Within r2SCAN+U shifted to the HSE06 gap, Na2MnFeO4 (space group P2/m) is found to have a refractive index at 589 nm (at 29° from c) of 1.90, a refractive index at 589 nm (along b) of 2.11 and a refractive index at 589 nm (at 12° from a) of 2.47.